Calculated properties

Q: What does r2SCAN meta-GGA give for NaYSeTe (R3m) (remark: doubtful: two programs disagree under PBEsol)?
A: The hole effective mass m_h* harmonically averaged over directions is 0.428 m0.

Task: estimate the DFT (PBEsol) result for Ruddlesden-Popper Ba₂ZrO₄ (I4/mmm) (applied [110]–[001] shear of +2.25%).
Answer: calculated direct band gap 3.118 eV

Task: estimate the DFT (PBEsol) result for orthorhombic FrAuSe (Cmcm).
Answer: static dielectric constant κ 8.9

Task: estimate the r2SCAN meta-GGA result for monoclinic RbAsS₂ (Cc) (+1% isotropic strain within the (010) plane).
Answer: E(ε) − E(0) 0.783 meV/atom and average in-plane stress (tensile positive) 0.380 GPa

Task: estimate the r2SCAN meta-GGA result for monoclinic LaY₃Rh₄ (Cm).
Answer: ρ 7.834 g/cm3, mean nearest-neighbor separation 2.830 Å, unit cell dimension a 7.709 Å, b-axis length 8.338 Å, c-axis lattice parameter 5.725 Å and interaxial angle β in the conventional cell 109.7 degrees

Q: What does HSE06 hybrid DFT give for rhombohedral barium monosulfide (R3m)?
A: The ρ is 4.302 g/cm3, the mean nearest-neighbor separation is 3.188 Å, the unit cell dimension a is 4.423 Å, the c-axis lattice parameter is 23.16 Å and the ⟨d_NN⟩ (S site, 6-fold coordination) is 3.201 Å.
As measured, BaS (cubic, Fm-3m) has a density of 4.3 g/cm³ (293 K).

Q: What does DFT (PBEsol) give for trigonal Na₂SnAs₂ (P3̄m1)?
A: The atomic volume is 24.1 A^3/atom.

Task: estimate the MS2 result for Ge2SiC (P-4m2) (+2.25% uniaxial strain along [110]).
Answer: electronic DOS in a window of about ±0.2 eV centered on the Fermi energy 0.035 states/eV per atom

Task: estimate the AM05 result for monoclinic SrCaYAgSe₄ (P2/m).
Answer: calculated direct band gap 1.334 eV

Task: estimate the TM result for monoclinic lanthanum orthoantimonate (C2/c).
Answer: atomic volume 13.9 A^3/atom

Q: What does Stillinger-Weber (force field) give for rhombohedral Zn₅S₃SeTe (R3m) (+1.5% isotropic strain within the (101̄0) plane) (remark: without LO-TO splitting)?
A: The highest phonon wavenumber at q = 0 (without LO–TO splitting) is 442 cm⁻¹.

Q: What does PET-OMAD-S (machine-learned potential) give for tetragonal CdHg₂Zn₂Se₅ (I4̄m2)?
A: The formation energy is -0.45 eV per atom.